We ran r²SCAN on an O atom (bonded to 3 In and 1 Zn at 1.99 to 2.19 Å) in low-density amorphous InGaZnO4 (4.75 g/cm³) (defect-free quenched configuration #6) (remark: such values missed their lab check; a learned potential made the glass) and found that its quadrupole coupling C_Q of ¹⁷O is 2.74 MHz and its field-gradient asymmetry η is 0.34.
We ran ωB97M-V//ωB97X-D3(BJ) on the electron-attachment-induced fragmentation of vapor-phase Si(SiH3)F2 into Si(SiH3)F⁻ and neutral F (remark: not checked against measurements) and found that its thermochemical threshold energy at 0 K is 4.06 eV.
We ran ωB97M-V/SMD//B3LYP-D4 on the intermediate in the aqueous oxidation of the Si-Ge bond of Si(GeH3)(OH)2-GeH3 (a cluster model of SiGe) by H2O2 with HF (3 further explicit waters, etchant at 1 mol/L, its parts already together, multistep oxidation; at this point: adduct) and found that its Si-Ge Wiberg bond order (bond to the leaving group) is 0.91, its intrinsic atomic orbital charge on the central Si is 1.11 e and its intrinsic atomic orbital charge on the leaving Ge is 0.16 e.
When the Te + Au system (two neutral atoms in free space) (lowest electronic state found, interaction energy divided by the bare nuclear Coulomb repulsion) is calculated with scalar-relativistic r2SCAN (remark: not checked against measurements), the screening function (1.5 Å apart) is 0.000892, the screening function (1.6 Å apart) is 0.000580, the screening function (1.8 Å apart) is 0.000203, the screening function (2 Å apart) is 1.54e-05, the screening function (2.2 Å apart) is -7.11e-05 and the screening function (2.4 Å apart) is -0.000104.
When Zn on Al's site in zinc-blende AlAs (F-43m) (charge -1, no free-carrier scattering, 1e20 defects/cm³) is calculated with HSE06 (partly with r2SCAN force constants) + T-matrix and Boltzmann transport (remark: the same calculation in r2SCAN missed its lab check on dopants that give free carriers), the lattice thermal conductivity at 300 K (with only the defect's mass change) is 67.1 W/(m K).
We ran r2SCAN molecular dynamics on one impact of a neutral 25 eV Ar atom on Ru(0001) without adsorbates (normal incidence, aimed 0.1 Å from the topmost Ru atom, impact parameters 0.10 Å to top-layer Ru and 1.48 Å to Ru lying 2.0 Å below the top, slab temperature 0 K, depth measured from the topmost host atom (negative above it)) (remark: one trajectory, not a mean) and found that its distance from the projectile to its nearest atom (at 41.8 fs) is 2.61 Å, its distance from the projectile to its nearest atom (at 53.3 fs) is 3.47 Å, its distance from the projectile to its nearest atom (at 64.5 fs) is 3.91 Å and its distance from the projectile to its nearest atom (at 75.5 fs) is 4.39 Å.
We ran ωB97M-V//ωB97X-D3(BJ) on the dissociation of IrCl(CO)3⁺ into IrCl(CO)2 and CO⁺ in the gas phase (remark: not checked against measurements) and found that its dissociation energy at 0 K is 6.78 eV.
When the reaction 1/2 [RhCl(PF3)2]2(g) + 1/3 NH3(g) → Rh(s) + 2 PF3(g) + 1/6 N2(g) + HCl(g) is calculated with ωB97M-V with measured sublimation enthalpies (remark: this method missed its lab check), the reaction enthalpy at 298 K is 0.76 eV.